Calculated properties

compound; space group; case; theory; remark; result
LaNbO4; P-4m2; keeping the YNbO4 lattice; DFT (r2SCAN); -; hole mass (harmonic mean over directions) 1.114 m_e
K6ZnS4; P63mc; +1.5% [11-20] uniaxial strain; DFT-PBEsol; doubtful; hole mass (harmonic mean over directions) 1.329 m_e
Sc2AlN3; C2/m; -; DFT-PBE; -; "hole mass (harmonic mean over directions) 0.448 m_e; energy relative to the Immm order -8.169 meV/atom"
In2SeS; -; sheet, +2% uniaxial strain in its plane, at right angles to a shortest lattice vector; PBEsol+D3; doubtful; hole mass (harmonic mean over directions) 2.847 m_e